DFT results

Compound	System	Theory	Remark	Transition level above valence band of monoclinic HfO2 (+5/+4) [eV]
V_O–NH complex near the m-HfO2(001)/a-SiO2 interface	0.7 Å from interface 1 in m-HfO2	HISS	one site in one model; the passivant doesn't stay bonded at the defect; the defect moves or rebonds away from this site; includes a wider rearrangement of the stack; the same calculation in HSE06 missed its lab check	1.06